Computed values

SiO2(101) (α-cristobalite, 4.9 single silanols/nm²), band of the symmetric Si-C stretch of CH3 bonded to Si (one mode per cell) at the reacting site after the step Hf-O-H* + SiMe3(NMe2) → Hf-O-SiMe3* + HNMe2 (earlier: HfCl4 binds at O-H and loses Cl as HCl, then H2O replaces the grafted group's Cl with OH, releasing HCl (three times)), computational cell 1.6 nm² in area
functional: r2SCAN+rVV10
remark: the product may have lower forms
average length of the stretching bonds: 1.865 angstrom
Cartesian spring constant between the bonded atoms along the internuclear axis: 14.8 eV/Å²